First-principles data

RbCrP2Se4S3 (space group C2) by r2SCAN+rVV10 shifted to the HSE06 gap → refractive index n (λ → ∞) 2.42, high-frequency dielectric constant ε∞ 5.85, n(589 nm) 2.62, birefringence Δn at long wavelengths 0.165, optical birefringence at 589 nm 0.238, direct absorption onset at α = 1 μm⁻¹ 2.70 eV
BaV(PO4)2 (space group C2/m) by r2SCAN+U shifted to the HSE06 gap → refractive index n (λ → ∞) 1.81, high-frequency dielectric constant ε∞ 3.28, n(589 nm) 1.86, birefringence Δn at long wavelengths 0.128, optical birefringence at 589 nm 0.158, V-number 22
C15H19ClO3 (space group P-1) by r2SCAN+rVV10 shifted to the HSE06 gap → refractive index n (λ → ∞) 1.66, high-frequency dielectric constant ε∞ 2.74, n(589 nm) 1.69, birefringence Δn at long wavelengths 0.228, optical birefringence at 589 nm 0.263, V-number 30
BiSb7Te12 (space group C2/m) by r2SCAN+rVV10 shifted to the HSE06 gap → refractive index n (λ → ∞) 5.99, high-frequency dielectric constant ε∞ 35.9, n(589 nm) 5.96, birefringence Δn at long wavelengths 0.520, optical birefringence at 589 nm 2.117, direct absorption onset at α = 1 μm⁻¹ 0.66 eV
Rb3K3Te2S4 (space group P-62m) by r2SCAN+rVV10 shifted to the HSE06 gap → refractive index n (λ → ∞) 1.96, high-frequency dielectric constant ε∞ 3.86, n(589 nm) 2.13, birefringence Δn at long wavelengths 0.534, optical birefringence at 589 nm 0.804, direct absorption onset at α = 1 μm⁻¹ 2.94 eV
CsPu2Cl5 (space group Immm) by r2SCAN+rVV10 shifted to the HSE06 gap → refractive index n (λ → ∞) 2.44, high-frequency dielectric constant ε∞ 5.95, n(589 nm) 1.61, birefringence Δn at long wavelengths 0.675, optical birefringence at 589 nm 0.454, direct absorption onset at α = 1 μm⁻¹ 1.17 eV
Rb2AgFeF6 (space group Fm-3m) by r2SCAN+U shifted to the HSE06 gap → refractive index n (λ → ∞) 1.58, high-frequency dielectric constant ε∞ 2.48, n(589 nm) 1.60, V-number 29, direct absorption onset at α = 1 μm⁻¹ 4.37 eV, calculated E_onset − Eg 0.90 eV
ordered USe1.5S0.5 (space group C2/m) by r2SCAN+rVV10 shifted to the HSE06 gap → refractive index n (λ → ∞) 2.82, high-frequency dielectric constant ε∞ 7.96, n(589 nm) 3.71, birefringence Δn at long wavelengths 0.403, optical birefringence at 589 nm 1.533, direct absorption onset at α = 1 μm⁻¹ 2.06 eV
CsSnBO3 (space group P213) by r2SCAN shifted to the HSE06 gap → refractive index n (λ → ∞) 1.76, high-frequency dielectric constant ε∞ 3.10, n(589 nm) 1.81, V-number 21, direct absorption onset at α = 1 μm⁻¹ 4.59 eV, calculated E_onset − Eg 0.21 eV
C14H10ClNO2 (space group Cc) by r2SCAN+rVV10 shifted to the HSE06 gap → refractive index n (λ → ∞) 1.78, high-frequency dielectric constant ε∞ 3.15, n(589 nm) 1.82, birefringence Δn at long wavelengths 0.252, optical birefringence at 589 nm 0.285, V-number 22
LiScI4 (space group C2/m) by r2SCAN+rVV10 shifted to the HSE06 gap → refractive index n (λ → ∞) 2.18, high-frequency dielectric constant ε∞ 4.74, n(589 nm) 2.32, birefringence Δn at long wavelengths 0.121, optical birefringence at 589 nm 0.177, direct absorption onset at α = 1 μm⁻¹ 2.57 eV
AuPaCl6 (space group P-1) by r2SCAN+rVV10 shifted to the HSE06 gap → refractive index n (λ → ∞) 1.95, high-frequency dielectric constant ε∞ 3.81, n(589 nm) 2.02, birefringence Δn at long wavelengths 0.159, optical birefringence at 589 nm 0.181, V-number 17
BiSbS3 (space group C2/m) by r2SCAN+rVV10 shifted to the HSE06 gap → refractive index n (λ → ∞) 3.50, high-frequency dielectric constant ε∞ 12.3, n(589 nm) 4.28, birefringence Δn at long wavelengths 0.428, optical birefringence at 589 nm 0.923, direct absorption onset at α = 1 μm⁻¹ 1.46 eV
C3H8NO6PZn (space group P21/c) by r2SCAN+rVV10 shifted to the HSE06 gap → refractive index n (λ → ∞) 1.59, high-frequency dielectric constant ε∞ 2.53, n(589 nm) 1.60, birefringence Δn at long wavelengths 0.036, optical birefringence at 589 nm 0.039, V-number 71
C13H11NO3S (space group P-1) by r2SCAN+rVV10 shifted to the HSE06 gap → refractive index n (λ → ∞) 1.79, high-frequency dielectric constant ε∞ 3.22, n(589 nm) 1.84, birefringence Δn at long wavelengths 0.217, optical birefringence at 589 nm 0.241, V-number 23
Rb6IBr5 (space group C2/m) by r2SCAN+rVV10 shifted to the HSE06 gap → refractive index n (λ → ∞) 1.62, high-frequency dielectric constant ε∞ 2.63, n(589 nm) 1.65, birefringence Δn at long wavelengths 0.000, optical birefringence at 589 nm 0.000, V-number 35
cadmium phosphorus triselenide (Cd2P2Se6) (space group R-3) by r2SCAN+rVV10 shifted to the HSE06 gap → refractive index n (λ → ∞) 2.70, high-frequency dielectric constant ε∞ 7.31, n(589 nm) 2.94, birefringence Δn at long wavelengths 0.319, optical birefringence at 589 nm 0.414, direct absorption onset at α = 1 μm⁻¹ 2.76 eV
V4O5F7 (space group P1) by r2SCAN+U shifted to the HSE06 gap → refractive index n (λ → ∞) 2.00, high-frequency dielectric constant ε∞ 3.98, n(589 nm) 2.11, birefringence Δn at long wavelengths 0.251, optical birefringence at 589 nm 0.313, direct absorption onset at α = 1 μm⁻¹ 2.81 eV
La2PH3 (space group P-3m1) by r2SCAN shifted to the HSE06 gap → refractive index n (λ → ∞) 2.98, high-frequency dielectric constant ε∞ 8.90, n(589 nm) 3.74, birefringence Δn at long wavelengths 0.014, optical birefringence at 589 nm 0.074, direct absorption onset at α = 1 μm⁻¹ 1.99 eV
RbLiNbBr6 (space group P-31c) by r2SCAN+rVV10 shifted to the HSE06 gap → refractive index n (λ → ∞) 1.91, high-frequency dielectric constant ε∞ 3.66, n(589 nm) 1.87, birefringence Δn at long wavelengths 0.022, optical birefringence at 589 nm 0.044, direct absorption onset at α = 1 μm⁻¹ 1.58 eV
WO2IBr (space group Cc) by r2SCAN+rVV10 shifted to the HSE06 gap → refractive index n (λ → ∞) 2.97, high-frequency dielectric constant ε∞ 8.80, n(589 nm) 3.25, birefringence Δn at long wavelengths 0.857, optical birefringence at 589 nm 0.795, direct absorption onset at α = 1 μm⁻¹ 1.43 eV
CaVF4 (space group C2/c) by r2SCAN+U shifted to the HSE06 gap → refractive index n (λ → ∞) 1.52, high-frequency dielectric constant ε∞ 2.32, n(589 nm) 1.53, birefringence Δn at long wavelengths 0.011, optical birefringence at 589 nm 0.010, V-number 67
β-diboron trioxide by r2SCAN shifted to the HSE06 gap → refractive index n (λ → ∞) 1.66, high-frequency dielectric constant ε∞ 2.77, n(589 nm) 1.67, birefringence Δn at long wavelengths 0.019, optical birefringence at 589 nm 0.020, V-number 120 [expt.: B2O3 (amorphous): refractive index 1.456 (visible light, exact wavelength for index not clear); B2O3 (hexagonal, P3121): size of the birefringence 0.033]
TlCeCuSe3 (space group Cmcm) by r2SCAN+rVV10 shifted to the HSE06 gap → refractive index n (λ → ∞) 3.03, high-frequency dielectric constant ε∞ 9.18, n(589 nm) 3.83, birefringence Δn at long wavelengths 0.321, optical birefringence at 589 nm 0.853, direct absorption onset at α = 1 μm⁻¹ 1.47 eV